Crystal	Symmetry	System	Theory	Average volume per atom [Å3/atom]
monoclinic Cd6S3Se2Te	Cm, no. 8	+1.6% uniaxial strain along [010]	Stillinger-Weber (force field)	27